DFT results

r2SCAN gives Mn3Pd4Al (space group I4/mmm) an ε2 at 0.5 eV excluding the intraband (Drude) term of 53, an ε2 at 0.75 eV excluding the intraband (Drude) term of 47, an ε2 at 1 eV excluding the intraband (Drude) term of 34, an ε2 at 1.25 eV excluding the intraband (Drude) term of 29, an ε2 at 1.5 eV excluding the intraband (Drude) term of 28 and an ε2 at 2 eV excluding the intraband (Drude) term of 21.

r2SCAN gives Ga5PdLa (space group P4/mmm) an ε2 at 3 eV excluding the intraband (Drude) term of 11 and an ε2 at 5 eV excluding the intraband (Drude) term of 7.3.

r²SCAN+rVV10 predicts that AuSn3Sb2 (space group Immm) has an ε2 at 0.5 eV excluding the intraband (Drude) term of 111, an ε2 at 0.75 eV excluding the intraband (Drude) term of 95, an ε2 at 1 eV excluding the intraband (Drude) term of 84, an ε2 at 1.25 eV excluding the intraband (Drude) term of 61, an ε2 at 1.5 eV excluding the intraband (Drude) term of 44 and an ε2 at 2 eV excluding the intraband (Drude) term of 23.

r2SCAN gives Pd4SbP (space group Cmc21) an ε2 at 3 eV excluding the intraband (Drude) term of 12 and an ε2 at 5 eV excluding the intraband (Drude) term of 6.7.

r2SCAN predicts that Pd2CuAg2 (space group C2/c) has an ε2 at 3 eV excluding the intraband (Drude) term of 9.9 and an ε2 at 5 eV excluding the intraband (Drude) term of 4.7.

r2SCAN gives Sn2GaFe3 (space group P6/mmm) an ε2 at 3 eV excluding the intraband (Drude) term of 15 and an ε2 at 5 eV excluding the intraband (Drude) term of 11.

r2SCAN gives Rh3SrSi2 (space group P6/mmm) an ε2 at 3 eV excluding the intraband (Drude) term of 7.5 and an ε2 at 5 eV excluding the intraband (Drude) term of 5.8.

r2SCAN gives RhPd6Au (space group P4/mmm) an ε2 at 0.5 eV excluding the intraband (Drude) term of 107, an ε2 at 0.75 eV excluding the intraband (Drude) term of 96, an ε2 at 1 eV excluding the intraband (Drude) term of 60, an ε2 at 1.25 eV excluding the intraband (Drude) term of 39, an ε2 at 1.5 eV excluding the intraband (Drude) term of 31 and an ε2 at 2 eV excluding the intraband (Drude) term of 20.

r2SCAN gives FeMn (space group Pmmn) an ε2 at 3 eV excluding the intraband (Drude) term of 20 and an ε2 at 5 eV excluding the intraband (Drude) term of 8.9.

r2SCAN gives Al2CuNi (space group Fm-3m) an ε2 at 0.5 eV excluding the intraband (Drude) term of 9.1, an ε2 at 0.75 eV excluding the intraband (Drude) term of 2.6, an ε2 at 1 eV excluding the intraband (Drude) term of 2.0, an ε2 at 1.25 eV excluding the intraband (Drude) term of 3.8, an ε2 at 1.5 eV excluding the intraband (Drude) term of 5.7 and an ε2 at 2 eV excluding the intraband (Drude) term of 26.

r2SCAN gives AuCa3 (space group P2_1/m) an ε2 at 0.5 eV excluding the intraband (Drude) term of 73, an ε2 at 0.75 eV excluding the intraband (Drude) term of 39, an ε2 at 1 eV excluding the intraband (Drude) term of 28, an ε2 at 1.25 eV excluding the intraband (Drude) term of 19, an ε2 at 1.5 eV excluding the intraband (Drude) term of 12 and an ε2 at 2 eV excluding the intraband (Drude) term of 7.6.

r2SCAN gives Ru5V4Ge (space group P4/mmm) an ε2 at 3 eV excluding the intraband (Drude) term of 31 and an ε2 at 5 eV excluding the intraband (Drude) term of 12.